Calculations on a Ga(In) center (site 2 of 2) in monoclinic In2Al5As5Sb2 (Cm) (1-in-6 replacement) with PBEsol yield a substitution energy of -0.22 eV.
Calculations on hexagonal strontium iridium nitride Sr3IrN3 (P63/m) with PET-MAD-S 1.6 (machine-learned potential) yield a formation energy of -0.68 eV/atom.